First-principles data

According to hybrid DFT (HSE06), HgPbZn2Te4 in C2/m has a calculated band gap of 0.0 eV.

According to DFT (PBEsol), B19 WIr (strained +2.25% in shear between [001] and [100]) has a calculated band gap of 0.0 eV.

According to HSE12s, MnCoPd2Ni8 in P-1 ((001) biaxial strain, ε = +2.4%) has a calculated band gap of 0.0 eV.

At the hybrid DFT (HSE06) level, LaRe2B2 in I4/mmm shows a calculated band gap of 0.0 eV.

According to LMBJ, Mg2AgGaSeO3 in Cm has a calculated band gap of 2.2 eV.

At the PBEsol+DMFT level, Sc4ZrTaCo6 in I4/mmm shows a calculated band gap of 0.0 eV.

At the DFT (PBEsol) level, Co2NiAg3 in P3m1 ((0001) biaxial strain, ε = -1%) shows a calculated band gap of 0.0 eV.

According to DSH, Ag3InP2O8 in C2/m has a calculated band gap of 4.4 eV.